First-principles data

DFT-r2SCAN run on rhombohedral BrClO6Tl2 [#160] finished: static k value = 17
DFT-PBEsol run on wurtzite GaN [#186], biaxially strained by +1% in the (10-10) plane finished: static k value = 11 [observed: unstrained GaN (wurtzite, P63mc): static permittivity = 8.9 (298 K)]
DFT-PBEsol run on AcLuO2Se [C2/m] finished: static k value = 15
DFT-PBEsol run on Mg2ZnSeTe2 [I-4m2] finished: static k value = 9
DFT-r2SCAN run on rhombohedral HfMgO3 [#148], at the lattice parameters of CdHfO3 finished: static k value = 26
DFT-PBEsol run on tetragonal GePt4Si3Ti4 [#121] (remark: doubtful) finished: static k value = 23
DFT-r2SCAN run on Ba3SnS4 [Pmm2], at 4 GPa finished: static k value = 16
DFT-r2SCAN run on orthorhombic Br4KNaTl2 [#65] finished: static k value = 11